Calculations on a vacuum-separated HfO₂ (1̄11) slab containing 5 cation layers and constructed from the monoclinic structure (space group P21/c) (both surfaces substituted, each with 1 × (3 O → 2 N) per 44 Å²) with PBEsol on r2SCAN+rVV10 geometries (remark: not checked against measurements) yield a surface energy per unit area (mean of both faces, relative to the crystal and free NH3 and H2O at 0 K) of 3.03 J/m², an E_rel w.r.t. bulk monoclinic P21/c, NH₃(g) and H₂O(g) at 0 K of 824.6 meV per cation, an energy of the substituted film plus released H₂O minus that of the bare film plus consumed NH₃, per 3 O replaced by 2 N of 5.042 eV and a size of the vacuum-level shift from one face to the other of 0.00 eV.